Simulation summary

Formula	Space group	Case	Method	Remark	Result
a parallel bilayer of Bi2Te3 with its upper layer shifted 5/6 of the cell's long diagonal from AbCaB BcAbC stacking	-	sites lettered from the bottom, anions in capitals, AbCaB CaBcA is at 1/3	r2SCAN+rVV10	not checked against measurements	energy relative to AbCaB CaBcA stacking 94.38 meV per unit cell; interlayer distance between facing atomic planes 3.664 Å
GaAl3P4	No. 215	Ga-site As (As_Ga), an ordered alloy, with the pure elements as reservoirs	rev-vdW-DF2 with HSE06 band edges	not checked against measurements	defect formation energy at mid-gap 2.24 eV; lowest-formation-energy charge state at midgap 1 e
anatase (TiO2)	-	Ti-site Ca (Ca_Ti)	DD-RSH-CAM	a further charge may be stable	q_max (stable charge states) 1 e
elementary step Si2H6* → 2 SiH3* over Ir(111) in the presence of 3.1 coadsorbed acac ligands per nm²	-	1.61 nm² cell, acac: acetylacetonate	harmonic transition-state theory on r2SCAN+rVV10//rev-vdW-DF2	the same calculation in rev-vdW-DF2 missed its lab check on clean surfaces' barriers; a bond is so stretched that an adsorbate may be little more than its pieces; the layer rearranges into a higher form than its reference, and a lower one may exist; the layer has a lower arrangement that the search missed; the search may have missed a lower arrangement of the layer; the path may rise further; only an estimate, as no saddle converged	log10 k_b (s⁻¹ per site, unit coverages) at 300 °C -25.3
NiSi2	No. 225	Si-site Y (Y_Si)	RPBE on r2SCAN geometries	not checked against measurements	solution energy of Y relative to bulk Y and bulk Si 0.77 eV
MgZnO2 (Pmc21) with 12.5% of the Mg sites occupied by Ga (2.6×10²¹ cm⁻³)	-	ordered alloy, periodic array of neutral dopants, at the undoped r2SCAN lattice, no spin-orbit coupling	TASK on r2SCAN geometries	the same calculation in HSE06 missed its lab check	electron optical effective mass along a from the rigid bands of the pristine host at equal carrier density 0.585 m_e; optical effective mass along b of the undoped host in the rigid-band approximation at the same electron concentration 0.621 m_e; rigid-band optical mass m*_opt along c of the undoped crystal at matched electron density 0.593 m_e
gas-phase dissociative ionization e⁻ + CoCp(CO)(CNMe) → CoCp(CNMe)⁺ + CO + 2 e⁻	-	CNMe: methyl isocyanide	ωB97M-V//ωB97X-D3(BJ)	not checked against measurements; far from the other functionals; the double hybrid and the other functionals disagree	thermochemical onset at 0 K 7.08 eV
amorphous SiO2 on the (-201) surface of β-Ga2O3	-	O atom (bonded to 2 Si at 1.62 Å with an angle of 165°; 5.5 Å from the defect's centre; 4.3 Å into the amorphous SiO2 from the interface) at an O vacancy (charge 0; 1.3 Å into the amorphous SiO2 from the interface) in a stack	HSE06 ΔSCF	atoms' shifts narrowly missed their lab check; one small model of the interface	O 1s core-level shift relative to the same atom in the defect-free structure -0.24 eV
cubic ZnSe	-	Se-site N neighboring a Zn-site vacancy (N_Se–V_Zn), charge -2, C3v symmetry, local vibrational mode: the highest of 2, 2-fold degenerate	RPBE at r2SCAN's lattice	-	harmonic frequency calculated in the 64-atom host supercell with one k-point 559 cm-1
α-quartz SiO2	P3221	S on O's site next to interstitial O, charge -1, spin 1/2, about C1 symmetry, nucleus: Si with 4 O at 1.64 to 1.77 Å and 1 S at 2.09 Å, 2.09 Å from the atom with the most spin	DFT-HSE06	this charge is never the stable one	spin density integrated over the atom's Voronoi cell -0.005 electrons; spin-up minus spin-down s occupation in the atom's PAW sphere -0.002 electrons; site-projected net spin of p character (PAW sphere) -0.003 electrons; d-orbital spin population in the atom's PAW sphere -0.001 electrons
pristine Mo(110)	-	band of the twist of NH2 bonded to two Mo (one mode per cell) at the reacting site after the step NH3 → NH2* + H* (NH3 dissociates at a bond to H), 1.1 nm² cell	rev-vdW-DF2	not checked against measurements; the product may have lower forms	infrared band strength per cell for out-of-plane polarisation 0.0 km/mol
the reaction Ru(dmbd)(CO)3* → Ru(CO)3* + dmbd* on Ru(0001) precovered with 7.5 CO per nm²	-	1.59 nm² cell, dmbd: 2,3-dimethylbutadiene	RPBE//rev-vdW-DF2	DFT didn't follow the whole path; an earlier saddle may be higher	apparent activation energy relative to the gas-phase reactant 4.44 eV